Computed values

Calculations on MgHgZnO3 (Cm) (at 8 GPa) with PET-OMat-S (machine-learned potential) yield a cell volume per atom of 13 Å3/atom. Calculations on CsCl-type LuCd (Pm-3m) with PBEsol yield a cell volume per atom of 24 Å3/atom.